DFT results

the NaCl(100)/MnTe(10-12) interface was studied in r²SCAN+rVV10, where its work of separation W<sub>sep</sub> equals 0.237 J/m², its minimum distance across the interface d<sub>min</sub> equals 2.62 Å and its dipole-induced potential shift at the interface equals -1.47 eV.

Within r²SCAN+rVV10, Im-3m Na(111) on R-3 NiTiO3(0001) (remark: this method failed a lab check: work of separation) is found to have a work of separation W<sub>sep</sub> of 1.38 J/m².

Within r²SCAN+rVV10, the Nd<sub>2</sub>O<sub>3</sub>(01-11)/trigonal Pr<sub>2</sub>O<sub>3</sub>(01-11) interface is found to have a work of separation W<sub>sep</sub> of 2.19 J/m², a minimum distance across the interface d<sub>min</sub> of 2.31 Å and a dipole-induced potential shift at the interface of 0.187 eV.

the NaAlF<sub>4</sub>(010)/Bi<sub>12</sub>GeO<sub>20</sub>(110) interface was studied in r²SCAN+rVV10, where its work of separation W<sub>sep</sub> equals 0.492 J/m², its minimum distance across the interface d<sub>min</sub> equals 2.29 Å and its dipole-induced potential shift at the interface equals -0.472 eV.

the LaS(100)/PaAs(100) interface was studied in r²SCAN+rVV10, where its work of separation W<sub>sep</sub> equals 2.06 J/m², its minimum distance across the interface d<sub>min</sub> equals 2.86 Å and its Φ(LaS) − Φ(PaAs) equals -1.22 eV.

Within r²SCAN+rVV10, R-3c Al2O3(11-23) on R-3m RbNdO2(10-14) is found to have a work of separation W<sub>sep</sub> of 1.78 J/m², a minimum distance across the interface d<sub>min</sub> of 1.75 Å and a dipole-induced potential shift at the interface of 2.75 eV.

the FeCo(110)/LiF(100) interface was studied in r²SCAN+rVV10 (remark: this method failed a lab check: work of separation), where its work of separation W<sub>sep</sub> equals 0.423 J/m².

the HfGeO<sub>4</sub>(001)/hexagonal CdS(11-20) interface was studied in r²SCAN+rVV10, where its work of separation W<sub>sep</sub> equals 0.603 J/m², its minimum distance across the interface d<sub>min</sub> equals 2.30 Å and its dipole-induced potential shift at the interface equals 0.249 eV.